Simulation summary

When Pb2ZnO2Cl2 (space group C2/m) (on the lattice of Sn2ZnO2Cl2) is calculated with LDA, the hole mass (harmonic mean over directions) is 1.041 m_e. We ran PET-OMat-S (machine-learned potential) on MnCo5Ga6 (space group Immm) and found that its volume is 12 Å³/atom. When D022 TaAl3 (space group I4/mmm) is calculated with PBEsol, the density of states within about 0.2 eV of the Fermi level is 0.170 states/eV per atom and the mean Fermi velocity is 3.360 10⁵ m/s. We ran PET-MAD-S 1.6 (machine-learned potential) on In₄B₃P₇ (space group Imm2) and found that its formation energy is -0.1 eV/atom. We ran PET-OMat-S (machine-learned potential) on MnPdHf (space group I4mm) and found that its bulk modulus is 113 GPa. When CdCr2Te4 (space group Fd-3m) is calculated with MACE-MPA-0 (machine-learned potential), the lowest optical phonon at the zone centre (negative if imaginary) is 56.62 cm⁻¹. We ran PET-OMat-S (machine-learned potential) on Cu₃Ru₂ (space group R3̄m) (remark: without LO-TO splitting) and found that its highest zone-center phonon frequency is 244 cm-1. When Ni₄PtFe₂Mn (space group P4/mmm) is calculated with LDA, the density of states within about 0.2 eV of the Fermi level is 1.313 states/eV per atom, the spin polarisation near the Fermi level is 2.97 %, the shear modulus (Hill average) is 106.6 GPa, the Young's modulus (Hill average) is 274.2 GPa, the elastic constant C11 is 285.7 GPa and the elastic constant C12 is 177.9 GPa. When AlCr₃ZnMnSe₈ (space group R3m) is calculated with PBEsol+DMFT, the computed band gap is 1.0 eV. We ran PBEsol on VPrO₃ (space group Pm3̄m) and found that its net magnetic moment is 0.5 μB/atom. We ran PBEsol+DMFT on TiCsSe₂ (space group C2/c) (-1% biaxial strain in the (100) plane) and found that its largest lasting moment of a d shell in the paramagnet is 0.704 μB, its largest instantaneous moment of a d shell is 1.574 μB and its mass enhancement of the quasiparticles is 2.232. When a sheet of InI3 is calculated with HSE06, the ionization energy is 7.1 eV.